First-principles data

| compound | symmetry | method | bulk modulus [GPa] | measured |
|---|---|---|---|---|
| ZrVN2 | P4/mmm | MACE-MPA-0 (machine-learned potential) | 230 | - |
| HgCd2S2Se | P3m1 | LDA | 65 | - |
| K2PtH6 | Fm-3m | PBEsol | 18 | - |
| YAlN2 | R-3m | PET-OMAD-S (machine-learned potential) | 200 | - |
| ordered RuGe0.25Si0.75 | R3 | PBEsol | 221 | - |
| C | Fd-3m | rVV10 | 427 | bulk modulus 420 GPa (diamond, single crystal) |
| CSi11 | P3m1 | SevenNet-l3i5 (machine-learned potential) | 94 | - |
| ordered IrSi0.25Ge0.75 | Pm | PET-OMat-S (machine-learned potential) | 182 | - |